[rev-vdW-DF2//r2SCAN+rVV10] initially clean Si(100)-p(2×2) with buckled dimers after adsorption of 3.4 HCl molecules per nm², removal of one surface atom as SiCl2(g), 1.18 nm² supercell (remark: not checked against measurements; an upper bound): energy cost of removal at the easiest site found, with any ligands abstracted from the surface = 4.99 eV